| crystal | symmetry | system | functional | remark | result |
|---|---|---|---|---|---|
| gaseous SiF4 | - | name: silicon tetrafluoride | ωB97M-V without VV10//ωB97X-D3(BJ) | - | dipole moment 0.00 D; mean static electronic polarizability 3.41 Å³ |
| ruthenium monosilicide | Pm-3m, cubic | substitutional C (C_Si) in the off-centre configuration | r2SCAN + defect scattering theory | not checked against measurements | residual resistivity in the dilute limit 9.39 μΩ cm per at.% |